Calculations on Ti2W3B6 (I4_1md, no. 109) with r²SCAN yield a density of 10.99 g/cm3, an E_hull (compound itself excluded from the hull) of 16 meV per atom, an energy of cohesion of 7.14 eV per atom and a total density of states (TDOS) at EF of 0.28 per eV per atom.

With r²SCAN, we obtain for LaScHfO5 (P212121) a density of 6.48 g/cm3, an E_hull (compound itself excluded from the hull) of 137 meV per atom and an energy of cohesion of 7.28 eV per atom.

With r²SCAN+U, we obtain for CoTaO4 (I4_1md, no. 109) a density of 7.70 g/cm3.

Calculations on silicon(IV) oxide (I-42d, no. 122) with r²SCAN yield a density of 2.23 g/cm3, an E_hull (compound itself excluded from the hull) of 6 meV per atom and an energy of cohesion of 6.47 eV per atom. In experiments on SiO2 (quartz, P3121), the cohesive energy is 1851 kJ/mol (0 K). In experiments on SiO2 (α-tridymite), the density is 2.27 g/cm³ (298 K).